Calculated properties

r2SCAN+rVV10 predicts that Al(111) + 3.6 I/nm² (adsorbed on the bare surface) (in-plane supercell area: 0.83 nm2) (remark: from a provisional projection) has a mean ICOHP of the intact back bonds to Al before the modification (surface Al bonded to 1 I of the added atoms) of -1.97 eV and a mean ICOHP of the intact back bonds to Al after the modification (surface Al bonded to 1 I of the added atoms) of -1.83 eV.